DFT results

compound; space group; system; functional; remark; result
Na₂S₂O₃; P2₁/c; point defect Hᵢ; r2SCAN with HSE06 band edges; -; "transition level above valence band (0/-1) 3.29 eV; transition level below conduction band (0/-1) 2.40 eV"
alpha-Sr₃(PO₄)₂; R-3m; point defect Oᵢ; HSE06; -; "transition level above valence band (+2/+1) 0.42 eV; transition level below conduction band (+2/+1) 7.02 eV; transition level above valence band (+1/0) 1.20 eV; transition level below conduction band (+1/0) 6.24 eV; transition level above valence band (0/-2) 3.42 eV; transition level below conduction band (0/-2) 4.01 eV"
SrCuInS3; P21/m; interstitial H; HSE06; -; "transition level above valence band (+1/0) 1.28 eV; transition level below conduction band (+1/0) 0.39 eV; transition level above valence band (0/-1) 1.33 eV; transition level below conduction band (0/-1) 0.33 eV"
3R delafossite YCuO₂; -; point defect Mg_Cu; r2SCAN with HSE06 band edges; -; "transition level above valence band (-2/-3) 3.61 eV; transition level below conduction band (-2/-3) 0.31 eV"
C₄H₅AgN₂; P2₁/c; point defect V_H, 4e (0.16, 0.48, 0.11); HSE06; -; "transition level above valence band (+1/0) 0.54 eV; transition level below conduction band (+1/0) 4.04 eV; transition level above valence band (0/-1) 3.29 eV; transition level below conduction band (0/-1) 1.29 eV"
AlTaO₄; C2/m; point defect Ta_Al; r2SCAN with HSE06 band edges; -; "transition level above valence band (+2/+1) 4.30 eV; transition level below conduction band (+2/+1) 1.44 eV; transition level above valence band (+1/0) 4.66 eV; transition level below conduction band (+1/0) 1.08 eV; transition level above valence band (0/-1) 5.12 eV; transition level below conduction band (0/-1) 0.62 eV"
post-aragonite BaCO₃; -; point defect Hᵢ; r2SCAN with HSE06 band edges; -; "transition level above valence band (+1/-1) 3.43 eV; transition level below conduction band (+1/-1) 3.04 eV"
delta-UO₃; -; point defect Sb_U; HSE06; The perfect crystal gains by a distortion that a defect or a carrier set off in another calculation, so it is probably unstable at 0 K, and these numbers are for the undistorted form; "transition level above valence band (0/-1) 1.85 eV; transition level below conduction band (0/-1) 1.39 eV"
C₇H₆Cl₂N₄; P2₁/c; point defect V_H, 4e (0.23, 0.15, 0.2); HSE06; -; "transition level above valence band (+1/0) 0.45 eV; transition level below conduction band (+1/0) 3.20 eV; transition level above valence band (0/-1) 3.47 eV; transition level below conduction band (0/-1) 0.18 eV"
Ca₂AgBiS₄; Fmm2; point defect Bi_Ca; r2SCAN with HSE06 band edges; -; "transition level above valence band (+1/0) 1.31 eV; transition level below conduction band (+1/0) 0.00 eV"
InGaN₂; I-42d; point defect Mg_In; r2SCAN with HSE06 band edges; -; "transition level above valence band (0/-1) 0.04 eV; transition level below conduction band (0/-1) 1.45 eV"
CoP₂; P2₁/c; point defect Se_P, 4e (0.34, 0.63, 0.13); r2SCAN with HSE06 band edges; -; "transition level above valence band (+1/0) 0.75 eV; transition level below conduction band (+1/0) 0.02 eV"
Si2N2O; Cmc21; Si vacancy; r2SCAN; "a lower state of v_Si(+1) may be missing; v_Si can rearrange into a lower defect"; transition level above valence band (+1/0) 0.60 eV
ScSiSe₃; R-3; point defect Br_Se; r2SCAN+rVV10 with HSE06 band edges; -; "transition level above valence band (+1/0) 1.92 eV; transition level below conduction band (+1/0) 0.11 eV"
Y₄N₂S₃; Pnnm; point defect Mg_Y, 4g site at (0.21, 0.44, 0); DD-RSH-CAM; further charges may be stable; "transition level above valence band (+2/-1) 1.35 eV; transition level below conduction band (+2/-1) 1.19 eV"
Mg₂InPN₄; Pmn2₁; point defect V_In; r2SCAN with HSE06 band edges; -; "transition level above valence band (-2/-3) 2.32 eV; transition level below conduction band (-2/-3) 0.90 eV"
CdZnSe2; R3m; Li on Cd's site; HSE06; -; "transition level above valence band (0/-1) 0.09 eV; transition level below conduction band (0/-1) 1.64 eV"
Cu2ZnSnSe3S; P1; F on S's site; HSE06; -; "transition level above valence band (+1/-1) 0.66 eV; transition level below conduction band (+1/-1) 0.24 eV"
MgCN₂; R-3m; point defect Zn_Mg; DD-RSH-CAM; -; "transition level above valence band (0/-2) 5.88 eV; transition level below conduction band (0/-2) 0.85 eV"
Zr3O3N2; Cmcm; interstitial N; DD-RSH-CAM; further charges may be stable; "transition level above valence band (+3/+1) 1.76 eV; transition level below conduction band (+3/+1) 3.06 eV; transition level above valence band (+1/0) 2.12 eV; transition level below conduction band (+1/0) 2.69 eV; transition level above valence band (0/-1) 2.52 eV; transition level below conduction band (0/-1) 2.29 eV"
rocksalt BaSe; Fm-3m; point defect Liᵢ; r2SCAN+rVV10 with HSE06 band edges; -; "transition level above valence band (+1/0) 2.77 eV; transition level below conduction band (+1/0) 0.04 eV"
Zn₂TaN₃; Cmc2₁; point defect V_N, site 8b, x/a = 0.16, y/b = 0.17, z/c = 0.38; r2SCAN with HSE06 band edges; -; "transition level above valence band (0/-1) 2.95 eV; transition level below conduction band (0/-1) 0.54 eV; transition level above valence band (-1/-2) 3.29 eV; transition level below conduction band (-1/-2) 0.21 eV"
monoclinic Bi₄Ti₃O₁₂; -; point defect Al_Ti, 2a (0.58, 0.25, 0.36); r2SCAN with HSE06 band edges; further charges may be stable; "transition level above valence band (+3/-1) 0.59 eV; transition level below conduction band (+3/-1) 3.24 eV"
monoclinic ZrO2; P21/c; Ga on Zr's site next to a vacancy of O; PBE0; -; "transition level above valence band (+2/+1) 0.86 eV; transition level above valence band (+1/-1) 4.12 eV; transition level above valence band (-1/-2) 5.45 eV; transition level above valence band (-2/-3) 5.57 eV"
α-Si₃N₄; -; point defect O_N, direct coordinates 0.0 0.69 0.04, Wyckoff symbol 6c; DD-RSH-CAM; -; "transition level above valence band (+1/-1) 4.82 eV; transition level below conduction band (+1/-1) 2.48 eV"
MgSnAsP; I2₁2₁2₁; point defect V_Sn; HSE06; further charges may be stable; "transition level above valence band (+2/+1) 0.34 eV; transition level below conduction band (+2/+1) 1.38 eV; transition level above valence band (+1/0) 0.39 eV; transition level below conduction band (+1/0) 1.33 eV"
CaMg₂N₂; P-3m1; point defect V_Mg; r2SCAN with HSE06 band edges; -; "transition level above valence band (-1/-2) 1.10 eV; transition level below conduction band (-1/-2) 2.15 eV"
RbAgSe₄; P2₁2₁2₁; point defect O_Se, 4a (0.19, 0.86, 0.1); r2SCAN+rVV10 with HSE06 band edges; further charges may be stable; "transition level above valence band (+2/0) 0.04 eV; transition level below conduction band (+2/0) 1.91 eV"
Ba₂Bi₂O₇; Imma; point defect La_Ba, 4a (0, 0, 0); r2SCAN with HSE06 band edges; "further charges may be stable; Its formation energy is below zero at every Fermi level, so either the crystal takes up this defect in bulk, or a competing phase that would limit it isn't listed"; "transition level above valence band (+1/0) 1.42 eV; transition level below conduction band (+1/0) 0.01 eV"
KMgP₃O₉; P-6c2; point defect Li_Mg; HSE06; further charges may be stable; "transition level above valence band (0/-1) 0.66 eV; transition level below conduction band (0/-1) 6.35 eV"
MgCdTe₂; R3m; point defect V_Te, 3a (0, 0, 0.88); DD-RSH-CAM; -; "transition level above valence band (+2/0) 1.47 eV; transition level below conduction band (+2/0) 1.30 eV; transition level above valence band (0/-1) 2.24 eV; transition level below conduction band (0/-1) 0.53 eV; transition level above valence band (-1/-2) 2.29 eV; transition level below conduction band (-1/-2) 0.47 eV"
BiIn₃S₄; Cc; point defect In_Bi; r2SCAN+rVV10 with HSE06 band edges; -; "transition level above valence band (+2/+1) 1.16 eV; transition level below conduction band (+2/+1) 0.04 eV; transition level above valence band (+1/0) 1.19 eV; transition level below conduction band (+1/0) 0.01 eV"